First-principles data

When HfAl2ZnN4 in I-42m is calculated with hybrid DFT (HSE06), the conduction-band effective mass is 0.46 mₑ. We ran DFT (r2SCAN) on Pb2CdSnSe4 in R-3m and found that its conduction-band effective mass is 0.15 mₑ. We ran rMS-RPBEl on Pb2Cd2SSe3 in P3m1 and found that its conduction-band effective mass is 0.29 mₑ. We ran rVV10 on BiSb3SSeTe4 in Cm and found that its conduction-band effective mass is 0.30 mₑ.